{"compound": "zinc-blende GaAs", "space_group": "F-43m", "system": "complex of a substitutional N impurity at the As site and a Ga vacancy defect (N_As–Vac_Ga), charge -3, C3v symmetry, local vibrational mode: the highest of 2, 2-fold degenerate", "method": "HSE06 at r²SCAN's lattice", "harmonic wavenumber for a supercell of 64 lattice sites with single-k-point sampling [cm⁻¹]": 619}
{"compound": "amorphous gallium-zinc oxide (1:2 Ga:Zn)", "system": "Ga atom (bonded to 4 O; 3.10 Å from the defect) at an O vacancy (charge +2; the missing O was bonded to 1 Ga and 2 Zn; nearest metals Zn at 1.8 Å, Ga at 1.9 Å, Zn at 2.2 Å, Ga at 3.1 Å and Zn at 3.4 Å)", "method": "DFT-r2SCAN", "remark": "such values missed their lab check; a learned potential made the glass; includes a lasting rearrangement of the glass; the sign means little, as η is near 1", "⁷¹Ga quadrupolar coupling constant C_Q [MHz]": 15.3, "quadrupolar asymmetry parameter ηQ": 0.98}